Computed values

| crystal | space group | theory | valence-band hole effective mass within the ab plane [m₀] | effective mass of holes in the c direction [m₀] |
|---|---|---|---|---|
| tetragonal RbKMg2H6 | P4/mmm | r2SCAN | 0.75 | 0.76 |